Simulation summary

Ca2IrRhZn4 (Amm2) by DFT (PBEsol) (remark: doubtful: the cell and its end members may not have kept one structure) => energy relative to the composition-weighted average of CaRhZn2 and CaIrZn2 in their Cmcm forms -0.876 meV atom⁻¹
PtNi14Cu (Amm2, #38), neutral vacancy on the nickel sublattice (VNi) (site 5 of 7), 48-atom host supercell by r2SCAN meta-GGA => mean outward relaxation of the nearest neighbours around the defect -0.026 Å, maximum atomic displacement in the host lattice 0.049 Å
(1 0 0) ZrPt7Ge2 surface (I4/mmm, #139), film 8.0 angstroms in thickness by MACE-MPA-0 (machine-learned potential) => surface energy γ 1.68 J m-2
Ta2Nb3Ru5 (P2/m), Hf substituting for Ta, 1 in 6 by MACE-MPA-0 (machine-learned potential) => substitution energy E_sub -0.62 eV
Ti2CSb (P63/mmc, #194) by DFT (PBEsol) => bulk modulus B0 152 GPa
(0 1 0) Sc5SbSe4 surface (Immm, #71), film 9.7 angstroms in thickness by r²SCAN+SOC (remark: doubtful: it includes the strain energy of another functional's geometry) => surface energy γ 0.93 J m-2
(0 0 1) NaAlSe2 surface (C2/m, #12), film 5.6 angstroms in thickness by HISS => computed lowest direct bandgap 3.634 eV
HfZrSnN (P-6m2, #187), neutral vacancy on the nitrogen sublattice (VN), 32-atom host supercell, chemical potentials taken from the elemental phases by DFT (PBEsol) (remark: doubtful) => energy of formation 3.81 eV
(1 0 0) ZnTiO3 surface (P-1, #2), film 9.9 angstroms in thickness by HSE06 hybrid DFT => computed electronic band gap 4.99 eV [lab value: bulk ZnTiO3 (R-3): band gap 3.1 eV]
Ga5Al2Sb7 (I-4m2, #119), substitutional arsenic impurity at the antimony site (AsSb) (site 4 of 4), 1/14 substitution by DFT (PBEsol) => substitution energy E_sub -0.22 eV
SnSiGeSe6 (C2, #5) by PBEsol+D3(BJ) (remark: doubtful: it includes the strain energy of another functional's geometry) => energy relative to the composition-weighted average of SnGe2Se6 and SnSi2Se6 in their C2/c forms -1.682 meV atom⁻¹
Hf2NiCu3Al2 (P3m1, #156), substitutional tungsten impurity at the hafnium site (WHf) (14-fold site), 1/8 substitution by PET-MAD-S 1.6 (machine-learned potential) => substitution energy E_sub 2.36 eV
HfSn4S6Se4 (P3m1, #156), neutral vacancy on the sulfur sublattice (VS) (site 4 of 6), 45-atom host supercell, chemical potentials taken from the elemental phases by rVV10 => energy of formation 1.22 eV
(11-20) MgPbSe2 surface (R3m, #160), film 8.0 angstroms in thickness by HSE06 hybrid DFT => computed lowest direct bandgap 2.627 eV
AuSb (R-3m, #166), substitutional tin impurity at the antimony site (SnSb), 1/14 substitution by GAM (remark: doubtful: it includes the strain energy of another functional's geometry) => substitution energy E_sub -0.23 eV
Mg4AgGa5 (P4/mmm) by DFT (PBEsol) => average volume per atom 18.0 Å^3/atom
Nb5Ru (P4/mmm), neutral Nb vacancy (site 3 of 3), 24-atom cell by DFT (PBEsol) => density of states within about 0.4 eV of the Fermi energy 0.893 states/eV per atom
tetragonal SrTiO3, substitutional fluorine impurity at the oxygen site (FO) (6-fold site), with 4.17% fluorine by DD-RSH-CAM (remark: doubtful) => total spin moment ms of the cell 0.250 μB, largest on-site spin moment 0.034 μB
CsCl-type PdIn, substitutional aluminum impurity at the palladium site (AlPd), 1/16 substitution by r2SCAN meta-GGA (remark: doubtful) => substitution energy E_sub 1.90 eV
InSbTe2 (R3m) by WC (remark: doubtful: it includes the strain energy of another functional's geometry) => heat of formation -0.14 eV atom⁻¹
TaSn3S4Se4 (P2/m, #10), substitutional iodine impurity at the selenium site (ISe) (next to 3 Sn), 1/8 substitution by optB88-vdW => density of states within about 0.4 eV of the Fermi energy 0.268 states/eV per atom
CoNi5 (P-6m2, #187) by r2SCAN meta-GGA => heat of formation 0.02 eV atom⁻¹
W3Sn (Pm-3n, #223) by DFT (PBEsol) => heat of formation 0.32 eV atom⁻¹
(1 1 0) Sr2MgSb2 surface (Cmc21, #36), film 9.2 angstroms in thickness by HSE06 hybrid DFT => mean nearest-neighbor separation 2.959 Å, slab thickness d between the centres of the outermost atoms 8.600 Å, shortest interatomic distance d_min 2.759 Å